Q: What does r2SCAN+rVV10 give for cubic TaN(100) from a bare start, with 5.2 N per nm² substituted, each by 2 O (0.77 nm² slab cell) (remark: a rebuilt layer, which a real surface needn't reach; from a provisional projection; the slab may be too thin; the starting surface has a lower form)?
A: The O-Ta ICOHP (avg.), added O attached to 2 Ta is -6.86 eV and the average O–Ta ICOBI of added O atoms coordinated to 2 Ta is 0.88.